Calculated properties

formula & symmetry & theory & result \\
\hline
LaCr6S8 & R-3 & r2SCAN & magnetization M 0.00 μ_B/atom \\
Ba2Au3Zn4Al & P-4m2 & r2SCAN & electron occupation of the 3p subshell per aluminum atom 3.1; occupied Al 3p band center relative to the Fermi level -2.42 eV \\
C16H14N2O3S2 & P-1 & r2SCAN+rVV10 & C–H nearest-neighbor distance 1.08 Å; C–N nearest-neighbor distance 1.29 Å; smallest carbon–carbon separation d_min 1.37 Å; C–O nearest-neighbor distance 1.37 Å; O–S nearest-neighbor distance 1.43 Å; C–S nearest-neighbor distance 1.75 Å \\
Ta5Ga2Ge & I4/mcm & r2SCAN & cell volume per atom 16.6 Å3/atom \\
Ca6P3N & R-3 & r2SCAN+rVV10 & energy spacing of the two uppermost valence bands 0.04 eV \\
Ca2MgGa3Al4 & P-4m2 & r2SCAN & bulk modulus B_0 59 GPa \\
B2 TiTc & - & r2SCAN & bulk modulus B_0 217 GPa \\
Ba2Ir3PdSb4 & P-4m2 & r2SCAN & ε″ (interband, 3 eV) 7.2; ε″ (interband, 5 eV) 8.1 \\
Hf2TiAuC & P4/mmm & r2SCAN & electronic density of states N(E_F) with SO coupling 0.35 per eV per atom \\
CdZnAsBr & R3m & r2SCAN+rVV10 & magnitude of the Br quadrupole coupling constant 34.3 MHz; frequency of the uppermost Br NQR line 17.1 MHz \\
Na3NdTm2Se6 & C2/m & r2SCAN+rVV10 & formation energy per atom -1.97 eV/atom \\
KV2IO8 & C2/m & r2SCAN & electron effective mass along b 0.63 m_e; effective mass of electrons along the crystallographic a axis 0.98 m_e; effective electron mass along c* 18 m_e \\
BaGe2F6 & C2/c & r2SCAN+SOC & spin splitting ΔE_VB 0.00 meV; spin-splitting parameter α of the valence band 0.00 eV Å; conduction-band spin splitting 0.00 meV; conduction-band spin-splitting constant α 0.00 eV Å \\
CH3LaO7S & P43 & r2SCAN+SOC & spin splitting ΔE_VB 0.00 meV; conduction-band spin splitting 6 meV \\
Mn5Co & Cmmm & r2SCAN & magnetization M 0.00 μ_B/atom \\
Ca2Au7Ga & P-4m2 & HSE06 & computed bandgap 0.00 eV \\